{"compound": "Zn₂NbTi", "space_group": "P4/mmm, #123", "system": "+1% uniaxial strain along [100]", "method": "PBEsol+SOC", "electronic DOS in a window of about ±0.2 eV centered on the Fermi energy [states/eV per atom]": 0.687, "⟨vF⟩ [10⁵ m/s]": 3.734}
{"compound": "δ-SnAu", "space_group": "P6₃/mmc, #194", "system": "+2.4% biaxial strain in the (0001) plane, other dimensions held", "method": "hybrid DFT (HSE06)", "electronic DOS in a window of about ±0.2 eV centered on the Fermi energy [states/eV per atom]": 0.329, "⟨vF⟩ [10⁵ m/s]": 11.50, "mean in-plane stress (negative in compression) [GPa]": 3.486}
{"compound": "Au₃Sr", "space_group": "R3̄m, #166", "system": "on the lattice of SrZn3", "method": "DFT-PBEsol", "electronic DOS in a window of about ±0.2 eV centered on the Fermi energy [states/eV per atom]": 0.261, "⟨vF⟩ [10⁵ m/s]": 7.733, "free-carrier plasma energy averaged over all directions [eV]": 4.645, "free-carrier plasma energy in the ab plane [eV]": 5.331, "bare c-axis plasma frequency ωp,c [eV]": 2.808, "product of resistivity and electron mean free path, averaged over directions [10⁻¹⁶ Ω m²]": 20.58}
{"compound": "IrCoLuGe₂", "space_group": "I4̄m2, #119", "system": "+1.5% biaxial strain in the (001) plane, other dimensions held", "method": "r2SCAN+SOC", "electronic DOS in a window of about ±0.2 eV centered on the Fermi energy [states/eV per atom]": 0.393, "E_strained − E_unstrained [meV/atom]": 7.917, "mean in-plane stress (negative in compression) [GPa]": 4.994}
{"compound": "WTa₃Ti₂C₃", "space_group": "P3m1, #156", "method": "SOGGA", "electronic DOS in a window of about ±0.2 eV centered on the Fermi energy [states/eV per atom]": 0.644}
{"compound": "Hf3NbCN3", "space_group": "Pmmm", "system": "on the lattice of Hf3ZrCN3", "method": "hybrid DFT (HSE06)", "electronic DOS in a window of about ±0.2 eV centered on the Fermi energy [states/eV per atom]": 0.251}
{"compound": "Al₄CuIr₂Ag", "space_group": "P4mm, #99", "method": "LDA (VWN)", "electronic DOS in a window of about ±0.2 eV centered on the Fermi energy [states/eV per atom]": 0.267}
{"compound": "Fe₂PrSiGe", "space_group": "Cmcm, #63", "method": "DFT-PBEsol", "electronic DOS in a window of about ±0.2 eV centered on the Fermi energy [states/eV per atom]": 1.348, "spin polarization around the Fermi energy [%]": 56.06, "largest on-site spin moment [μB]": 1.903}
{"compound": "CuNi₃Si₂", "space_group": "P6/mmm, #191", "method": "DFT (r2SCAN)", "electronic DOS in a window of about ±0.2 eV centered on the Fermi energy [states/eV per atom]": 0.461, "free-carrier plasma energy averaged over all directions [eV]": 5.343, "free-carrier plasma energy in the ab plane [eV]": 3.922, "bare c-axis plasma frequency ωp,c [eV]": 7.408, "product of resistivity and electron mean free path, averaged over directions [10⁻¹⁶ Ω m²]": 11.18, "in-plane ρλ product [10⁻¹⁶ Ω m²]": 16.57}
{"compound": "MoVSSe₃", "space_group": "P3m1, #156", "method": "PBEsol+SOC", "electronic DOS in a window of about ±0.2 eV centered on the Fermi energy [states/eV per atom]": 0.259, "largest on-site spin moment [μB]": 0.807, "maximum on-site orbital magnetic moment (absolute value) [μB]": 0.011}
{"compound": "RuTi₃", "space_group": "Immm, #71", "method": "optB86b-vdW", "electronic DOS in a window of about ±0.2 eV centered on the Fermi energy [states/eV per atom]": 1.125, "⟨vF⟩ [10⁵ m/s]": 2.693}
{"compound": "hexagonal zirconium(II) oxide", "system": "+3.6% shear strain between [0001] and [1-100]", "method": "DFT-PBEsol", "electronic DOS in a window of about ±0.2 eV centered on the Fermi energy [states/eV per atom]": 0.058, "E_strained − E_unstrained [meV/atom]": 7.235, "shear stress σs [GPa]": 5.090}
{"compound": "NbTiGe₄", "space_group": "F222, #22", "method": "HISS", "electronic DOS in a window of about ±0.2 eV centered on the Fermi energy [states/eV per atom]": 0.257}
{"compound": "ordered VGe₀.₇₅Sn₀.₂₅", "space_group": "R3m, #160", "method": "DFT (r2SCAN)", "electronic DOS in a window of about ±0.2 eV centered on the Fermi energy [states/eV per atom]": 0.833}
{"compound": "TiNbMoCu", "space_group": "F-43m", "method": "HSEsol", "electronic DOS in a window of about ±0.2 eV centered on the Fermi energy [states/eV per atom]": 0.740, "⟨vF⟩ [10⁵ m/s]": 4.216}
{"compound": "AgNi₄Zr", "space_group": "F4̄3m, #216", "method": "hybrid DFT (HSE06)", "electronic DOS in a window of about ±0.2 eV centered on the Fermi energy [states/eV per atom]": 0.388}
{"compound": "Sn₃NiLa₂", "space_group": "Pmm2, #25", "method": "DFT (r2SCAN)", "electronic DOS in a window of about ±0.2 eV centered on the Fermi energy [states/eV per atom]": 0.459, "free-carrier plasma energy averaged over all directions [eV]": 2.028, "product of resistivity and electron mean free path, averaged over directions [10⁻¹⁶ Ω m²]": 42.63}
{"compound": "Al₂Ga₃N₂As₃", "space_group": "I4̄m2, #119", "system": "on the lattice of Ga3Al2N2P3", "method": "DFT (r2SCAN)", "electronic DOS in a window of about ±0.2 eV centered on the Fermi energy [states/eV per atom]": 0.062}
{"compound": "PtSi₂", "space_group": "Pnnm, #58", "method": "r2SCAN+D3(BJ)+SOC", "electronic DOS in a window of about ±0.2 eV centered on the Fermi energy [states/eV per atom]": 0.299}
{"compound": "WC-type zirconium monosulfide", "space_group": "P6̄m2, #187", "system": "-1% biaxial strain in the (10-10) plane", "method": "rMS-RPBEl", "electronic DOS in a window of about ±0.2 eV centered on the Fermi energy [states/eV per atom]": 0.092, "E_strained − E_unstrained [meV/atom]": 3.119, "mean in-plane stress (negative in compression) [GPa]": -2.749}
{"compound": "Nb₂CSe₂", "space_group": "R3̄m, #166", "method": "r2SCAN+D3(BJ)", "electronic DOS in a window of about ±0.2 eV centered on the Fermi energy [states/eV per atom]": 0.209}
{"compound": "ordered SrHg₂Al₀.₅In₀.₅Si", "space_group": "C2, #5", "method": "rMS-RPBEl", "electronic DOS in a window of about ±0.2 eV centered on the Fermi energy [states/eV per atom]": 0.247}
{"compound": "In₃MgBa", "space_group": "I4̄m2, #119", "method": "mBEEF", "electronic DOS in a window of about ±0.2 eV centered on the Fermi energy [states/eV per atom]": 0.324}
{"compound": "AgIrTi₄", "space_group": "P4/mmm, #123", "system": "at 2 GPa", "method": "DFT-PBEsol", "electronic DOS in a window of about ±0.2 eV centered on the Fermi energy [states/eV per atom]": 0.527}